Q: What does a learned potential, quasi-harmonic to first order, on a structure that the potential relaxed and DFT didn't give for cesium sulfide in Fm-3m?
A: The direction-averaged linear CTE at room temperature (MLIP) is 26.9 10⁻⁶/K, the Grüneisen parameter γ at room temperature (MLIP) is 1.45, the thermal pressure coefficient αK_T at room temperature (MLIP) is 1.35 MPa/K, the a-axis CTE at room temperature (MLIP) is 26.9 10⁻⁶/K, the coefficient of thermal expansion in the b direction at room temperature calculated with a machine learning interatomic potential is 26.9 10⁻⁶/K and the thermal expansion coefficient along the c axis at room temperature from a machine-learned potential is 26.9 10⁻⁶/K.

Task: estimate the PET-OMat, quasi-harmonic to first order (on a structure that the potential relaxed and DFT didn't) result for MnMo2O7 in R-3.
Answer: direction-averaged linear CTE at room temperature (MLIP) 28.5 10⁻⁶/K, Grüneisen parameter γ at room temperature (MLIP) 0.67, a-axis CTE at room temperature (MLIP) 54.7 10⁻⁶/K, coefficient of thermal expansion in the b direction at room temperature calculated with a machine learning interatomic potential 54.7 10⁻⁶/K and thermal expansion coefficient along the c axis at room temperature from a machine-learned potential -23.9 10⁻⁶/K